DFT results

LAK on r2SCAN geometries gives an O atom (bonded to 1 In, 1 Ga and 1 Zn; 3.97 Å from the defect) at interstitial H (charge +1; as a hydroxyl; nearest metals Zn at 2.3 Å, Ga at 2.4 Å, Zn at 2.4 Å, In at 2.6 Å and Zn at 2.7 Å) in amorphous InGaZnO$_4$ cooled from the melt at 3 K/ps (remark: such values missed their lab check; a learned potential made the glass) a ¹⁷O quadrupolar coupling constant C_Q of 3.16 MHz.